With r²SCAN, we obtain for Ta4W3C6 (space group R3) a volume of 11 Å³ per atom.
With r2SCAN+rVV10, we obtain for Ba2CaCu2Si2 (space group P-3m1, No. 164) a formation energy of -0.4 eV per atom.
With HSE06, we obtain for Ca5YWO5NF6 (space group P1, No. 1) a computed band gap of 4.7 eV.
With r²SCAN, we obtain for Ag2Ir3Te9 (space group Cmcm, No. 63) a volume of 26 Å³ per atom.
With r²SCAN, we obtain for BaLaY4O8 (space group Pmc21, No. 26) a density of 5.95 g/cm³, an energy above competing phases of 67 meV/atom, a cohesive energy of 6.79 eV/atom and a states at Fermi level of 0.11 per eV per atom.
Calculations on Na2Li7Mg3Au6In3Sn3 (space group P3m1, No. 156) with r2SCAN+rVV10 yield a volume of 18 Å³ per atom.
With the study of a defect in DD-RSH-CAM (with r2SCAN's lattice and size correction), we obtain for a P dopant on a S site in wurtzite-stannite copper zinc germanium sulfide (space group Pmn21, No. 31) a defect's acceptor level by DD-RSH-CAM, above the valence-band top of 1.14 eV and a defect's deepest level by DD-RSH-CAM, from the nearer band edge of 1.14 eV.
Calculations on MnRhTe (space group F-43m, No. 216) with r²SCAN yield a net magnetic moment of 1.4 μB per atom.
Calculations on the (331) surface plane of half-Heusler MgCuSb with r²SCAN yield a surface energy of 0.9 J/m².
With HSE06, we obtain for CdSiN2 (space group I-42d, No. 122) a computed least direct gap of 3.60 eV and a computed band gap with spin-orbit coupling of 3.01 eV.
With r2SCAN+rVV10, we obtain for Ga2AlS4 (space group R-3m, No. 166) a shear modulus of 23 GPa and a Young's modulus of 59 GPa.
With r2SCAN+rVV10, we obtain for Si5B11C5P11 (space group Pmm2, No. 25) a bulk modulus of 186 GPa.
Calculations on TaPt (space group Pmma, No. 51) with r²SCAN yield a formation energy of -0.7 eV per atom.
Calculations on Na3Y4AgSe4S4 (space group C2/m) with r²SCAN yield a density of 4.25 g/cm³, an energy above competing phases of 23 meV/atom and a cohesive energy of 4.69 eV/atom.
With r²SCAN, we obtain for the (01-12) surface plane of Ba4Cu3Te3 (space group P-3m1, No. 164) a surface energy of 0.4 J/m².
With HSE06, we obtain for magnesium orthosilicate (Mg2SiO4) (space group Imma, No. 74) a computed band gap of 6.3 eV. In experiments on Mg2SiO4 (forsterite, Pnma), the band gap is 8.8 eV (298 K, approximate value).
Calculations on MnNi5Ge3 (space group P63/mcm, No. 193) with r²SCAN yield a net magnetic moment of 0.4 μB per atom.
Calculations on Co16Al14SiB (space group Cmmm, No. 65) with r²SCAN yield a formation energy of -0.5 eV per atom.
With r²SCAN, we obtain for Al3RhS6 (space group R3, No. 146) a shear modulus of 62 GPa and a Young's modulus of 157 GPa.
With r²SCAN, we obtain for Ca2MgGeS4 (space group P3m1, No. 156) a density of 2.97 g/cm³, an energy above competing phases of 60 meV/atom and a cohesive energy of 4.38 eV/atom.
With r²SCAN, we obtain for Ru2Pt3Au2 (space group Pnma, No. 62) a formation energy of 0.0 eV per atom.
With r²SCAN, we obtain for interstitial H in Mn2Rh3Bi (space group P-3m1) a binding energy of one added H atom of -0.35 eV, a volume that one added H atom takes up of 1.3 Å³, a change of the cell's net moment with one H atom added of -4.06 μB and a net moment lost on adding one H atom of 4.06 μB.
With r²SCAN, we obtain for La3Ge2Si (space group Cmcm, No. 63) a net magnetic moment of 0.0 μB per atom.
With r²SCAN, we obtain for Ga2Ti2Sn2O9 (space group Pbcn, No. 60) a formation energy of -2.3 eV per atom.
With r²SCAN, we obtain for ZrTa2B4Bi2 (space group Immm, No. 71) a density of 10.76 g/cm³, an energy above competing phases of 263 meV/atom, a cohesive energy of 6.14 eV/atom and a states at Fermi level of 0.33 per eV per atom.
Calculations on Hf2Ta6N9 (space group P-6m2, No. 187) with r²SCAN yield a volume of 12 Å³ per atom.
Calculations on Ba3AgWO6F (space group P21, No. 4) with r²SCAN yield a density of 6.86 g/cm³, an energy above competing phases of 61 meV/atom and a cohesive energy of 5.59 eV/atom.
With r²SCAN, we obtain for BaSiC3 (space group R-3m, No. 166) a formation energy of -0.2 eV per atom.
Calculations on Nd28C2O41 (space group P-3, No. 147) with r²SCAN yield a formation energy of -3.5 eV per atom.
With HSE06, we obtain for Ge7S3 (space group P-3) a volume of 25 Å³ per atom.
Calculations on BaTi15C12O6 (space group C2/m) with r²SCAN yield a computed band gap of 0.0 eV.
With r²SCAN, we obtain for the (0001) surface of Hf3Pt2C2 (space group R-3m) a surface energy of 1.0 J/m².